crystal, symmetry, case, theory, computed direct band gap [eV]
HfP₂S₆, #43, -0.5% (001) biaxial strain, HSE06@PBE, 3.484
HfSi₂N₄, #11, in the unit cell of GeSi₂N₄, PBE0@PBE, 4.424